DFT results

Calculations on Sc(CH3C(O)CHC(CH2)O)(acac)2 adsorbed on Al/Sc-terminated Al3Sc(111) (acac: acetylacetonate) with rev-vdW-DF2 yield a shortest bond from adsorbate Sc to surface Al of 3.05 Å, a shortest bond from adsorbate Sc to surface Sc of 3.67 Å, a shortest bond from adsorbate C to surface Al of 2.25 Å, a shortest bond from adsorbate C to surface Sc of 2.40 Å, a shortest bond from adsorbate O to surface Sc of 2.16 Å and a shortest bond from adsorbate O to surface Al of 1.87 Å.